Simulation summary

When AgGe2SiAs4 (Fmm2) is calculated with DFT-r2SCAN, the bulk modulus is 59 GPa.
When Zr2AgGa3 (Cm) is calculated with DFT-r2SCAN, the bulk modulus is 121 GPa.